Calculated properties

## antiperovskite MgCo₃C, (100) face
PBEsol results
surface energy γ: 2.29 J/m^2

## hexagonal BiPO₄ (#152), (10-12) face
r2SCAN results
remark: perhaps lowered by a distortion
surface energy γ: 0.65 J/m^2

## LiAsN2 (I-42d), (110) surface
r2SCAN results
surface energy γ: 1.73 J/m^2

## alpha-Na₂MgPb, (0001) face
r2SCAN results
surface energy γ: 0.24 J/m^2